Calculated properties

r²SCAN+rVV10 run on NaCuMgTe2 [P2/m] finished: ρ = 4.72 g/cc, cohesion energy = 3.17 eV/atom
rev-vdW-DF2 run on TlAsO2 [Cc] finished: formation energy from the elements = -1.14 eV/atom
DFT-r2SCAN run on Cu8MnSn3Se4S8 [Cm] finished: atomic volume = 20.6 Å³ per atom
DFT-r2SCAN run on LaIr2O6 [P-31m], (0001) slab (remark: on (0001), next to La and O) finished: adsorption energy ΔE_ads of H2 dissociated into neighboring fragments, calculated with r2SCAN = 0.32 eV
HSEsol run on Cu8Be15PdGa8Te32 [P-4] finished: ρ = 5.71 g/cc, energy above the lowest-energy combination of other phases = 34 meV atom⁻¹
DFT-HSE06 run on Sr3Ga2O6 [I4/mmm] finished: calculated direct band gap = 3.62 eV
DFT-r2SCAN run on Nd3Cu4Sn4 [Immm] finished: bulk modulus B = 84 GPa
DFT-r2SCAN run on anhydrous potassium alum [P-3m1] finished: formation energy from the elements = -2.02 eV/atom
r²SCAN+rVV10 run on monoclinic LiVO3 [C2/c] finished: ρ = 3.10 g/cc, energy above the lowest-energy combination of other phases = 14 meV atom⁻¹, cohesion energy = 5.57 eV/atom [experiment: density = 3.0005 g/cm³ (monoclinic)]
r²SCAN+rVV10 run on Ba2In2Sb3 [C2/m] finished: Wulff shape elongation = 1.02, ECS flatness = 1.129, Wulff area fraction of the main facet family = 14 %, Wulff-shape surface energy Σγ_hkl A_hkl/ΣA_hkl = 0.50 J/m2, nanoparticle formation energy (size 5 nm) = -0.665 eV/atom, sphericity of the equilibrium crystal shape = 0.94
DFT-r2SCAN run on RbC4O3N2H4Br [P21/c] finished: total magnetic moment per atom = 0.00 Bohr magnetons per atom
r²SCAN, against HSE06's band edges run on zinc-blende aluminum monophosphide [F-43m], Fe substitutional on Al (Fe(Al)) finished: energy of the defect's acceptor level (E_VBM = 0) = 1.56 eV, trap depth of the deepest defect level, relative to the nearest band edge = 0.73 eV, defect luminescence band maximum = 1.44 eV, defect capture barrier E_b (classical) = 4.43 eV
r²SCANh run on HgCdTeSe [R3m] finished: calculated band-gap energy = 0.45 eV
DFT-r2SCAN run on Ca6Al7O16 [I-43d], (100) surface finished: E_ad (intact CH4, r2SCAN) = -0.23 eV
BEEF-vdW, on RPBE's structures run on CoNiAs2 [P-3m1], (10-10) slab finished: H adsorption energy (BEEF-vdW) = 0.06 eV, O adsorption energy (BEEF-vdW) = 0.80 eV, E_ads(H) − E_ads(O) (BEEF-vdW) = -0.75 eV
r²SCAN+rVV10 run on CaLa2SnN [P4/mmm] finished: bulk modulus B = 73 GPa